Calculated properties

compound; method; result
a Σ17(410) grain boundary in Cu; LDA (SIESTA, unrelaxed, minimal basis); specific resistance 0.07287 fΩ m²
Sb dopant occupying Si site 2 in layer 3 of an amorphous Ti0.33(Si,Ge)0.67 contact to Si0.5Ge0.5 (1 Ge and 3 Si nearest neighbors, sample 4); a tunnelling model on HSE06 + spin-orbit coupling; log10 of the contact resistivity in Ω cm² -9.36